Calculated properties

Within r2SCAN ΔSCF on r2SCAN+rVV10 geometries, a surface Si atom (bonded to 3 Si, and to O of the adsorbate; 0.5 Å below the adsorbate-free surface's top heavy atom) beside intact adsorbed EtOH on bare Si(100) in the p(2×2) buckled-dimer reconstruction (θ = 0.85 nm⁻²) is found to have a Si 2p3/2 core-level binding energy (CLBE, from the surface's pre-adsorption vacuum level, aligned to one measured peak) of 105.21 eV, a silicon 2p3/2 core-electron binding energy shift (ΔCEBE) from the same level in the substrate of 0.97 eV, a Si 2p3/2 BE shift from the substrate line (initial-state part only) of 0.82 eV and a screening component of the substrate-referenced silicon 2p3/2 binding-energy shift of 0.15 eV.